[vdW-DF2] MgLaYAl [P-43m]: longitudinal sound velocity vl (polycrystalline) = 4.310 km/s, S-wave velocity of the polycrystalline material = 2.455 km/s, elastic Debye temperature θD = 266.1 K
[PBEsol] FeRh₄ZnPb₂ [P4/mmm]: longitudinal sound velocity vl (polycrystalline) = 4.361 km/s, S-wave velocity of the polycrystalline material = 1.947 km/s, elastic Debye temperature θD = 262.6 K
[r2SCAN] AlB2-type MnB2 [P6/mmm] (remark: not the ground state; doubtful): longitudinal sound velocity vl (polycrystalline) = 7.518 km/s
[PBEsol] Sn2GeSi5 [Ima2]: longitudinal sound velocity vl (polycrystalline) = 5.733 km/s, S-wave velocity of the polycrystalline material = 3.326 km/s, elastic Debye temperature θD = 382.8 K
[PET-OMat-S (machine-learned potential)] CaPtSn [P2₁3]: longitudinal sound velocity vl (polycrystalline) = 2.983 km/s, S-wave velocity of the polycrystalline material = 1.444 km/s, elastic Debye temperature θD = 162.0 K
[LDA] cubic cesium cadmium chloride: longitudinal sound velocity vl (polycrystalline) = 3.950 km/s, S-wave velocity of the polycrystalline material = 2.090 km/s, elastic Debye temperature θD = 231.5 K
[SevenNet-l3i5 (machine-learned potential)] LuCu6S8 [Fm-3m]: longitudinal sound velocity vl (polycrystalline) = 4.604 km/s, S-wave velocity of the polycrystalline material = 1.431 km/s, elastic Debye temperature θD = 171.5 K
[PBEsol] FeCo₃Ge [Cmcm]: longitudinal sound velocity vl (polycrystalline) = 6.084 km/s, S-wave velocity of the polycrystalline material = 3.128 km/s, elastic Debye temperature θD = 468.1 K
[MACE-MPA-0 (machine-learned potential)] Ba₂IrZnO₆ [Fm-3m]: longitudinal sound velocity vl (polycrystalline) = 4.780 km/s, S-wave velocity of the polycrystalline material = 2.391 km/s, elastic Debye temperature θD = 331.9 K
[optPBE-vdW] MnIn₂ [P4/mmm]: longitudinal sound velocity vl (polycrystalline) = 3.823 km/s, S-wave velocity of the polycrystalline material = 2.230 km/s, elastic Debye temperature θD = 263.6 K
[PET-OMAD-S (machine-learned potential)] Cs₂NbI₆ [Fm-3m]: longitudinal sound velocity vl (polycrystalline) = 2.033 km/s, S-wave velocity of the polycrystalline material = 1.171 km/s, elastic Debye temperature θD = 113.1 K
[PET-OMat-S (machine-learned potential)] Zr₄Cu₃Ni₅Sn₄ [P-43m]: longitudinal sound velocity vl (polycrystalline) = 4.709 km/s, S-wave velocity of the polycrystalline material = 2.235 km/s, elastic Debye temperature θD = 297.1 K
[PBEsol] RuCo₄Ni₃ [Pmm2]: longitudinal sound velocity vl (polycrystalline) = 6.480 km/s, S-wave velocity of the polycrystalline material = 3.598 km/s, elastic Debye temperature θD = 540.6 K
[r2SCAN] PtFe [R-3m]: longitudinal sound velocity vl (polycrystalline) = 4.704 km/s, S-wave velocity of the polycrystalline material = 2.376 km/s, elastic Debye temperature θD = 329.1 K; vs observed: PtFe (L1_0, P4/mmm): Debye temperature 340 K (correlated Debye model)
[PET-OMAD-S (machine-learned potential)] V7Cu [Im-3m]: longitudinal sound velocity vl (polycrystalline) = 5.714 km/s, S-wave velocity of the polycrystalline material = 2.427 km/s, elastic Debye temperature θD = 350.0 K
[PBEsol] PdFeCo₆ [Cmmm]: longitudinal sound velocity vl (polycrystalline) = 6.098 km/s, S-wave velocity of the polycrystalline material = 3.199 km/s, elastic Debye temperature θD = 477.2 K
[SevenNet-0 (machine-learned potential)] LiBa₄Nb₃O₁₂ [Im-3m]: longitudinal sound velocity vl (polycrystalline) = 6.081 km/s, S-wave velocity of the polycrystalline material = 3.493 km/s, elastic Debye temperature θD = 473.4 K
[SevenNet-0 (machine-learned potential)] TbPd₄Au [F-43m]: longitudinal sound velocity vl (polycrystalline) = 3.764 km/s, S-wave velocity of the polycrystalline material = 1.564 km/s, elastic Debye temperature θD = 201.2 K
[PET-OMAD-S (machine-learned potential)] K₂AgRhCl₆ [Fm-3m]: longitudinal sound velocity vl (polycrystalline) = 3.969 km/s, S-wave velocity of the polycrystalline material = 1.837 km/s, elastic Debye temperature θD = 213.1 K
[MACE-MPA-0 (machine-learned potential)] LiNbRhGa [F-43m]: longitudinal sound velocity vl (polycrystalline) = 6.126 km/s, S-wave velocity of the polycrystalline material = 3.355 km/s, elastic Debye temperature θD = 457.2 K
[r2SCAN] CsHgCl₃ [Pm-3m], using the CsPbCl₃ cell parameters: longitudinal sound velocity vl (polycrystalline) = 2.197 km/s, S-wave velocity of the polycrystalline material = 1.264 km/s, elastic Debye temperature θD = 126.0 K
[PET-MAD-S 1.6 (machine-learned potential)] Ta6InBi [Pm-3] (remark: doubtful: the cell is unstable against strain in DFT): longitudinal sound velocity vl (polycrystalline) = 4.000 km/s, S-wave velocity of the polycrystalline material = 2.060 km/s, elastic Debye temperature θD = 258.2 K
[SevenNet-0 (machine-learned potential)] HfFeIr6 [Fm-3m] (remark: not the ground state): longitudinal sound velocity vl (polycrystalline) = 4.588 km/s, S-wave velocity of the polycrystalline material = 1.997 km/s, elastic Debye temperature θD = 273.7 K
[MACE-MPA-0 (machine-learned potential)] ZnPtSn [F-43m]: longitudinal sound velocity vl (polycrystalline) = 3.216 km/s, S-wave velocity of the polycrystalline material = 1.263 km/s, elastic Debye temperature θD = 156.5 K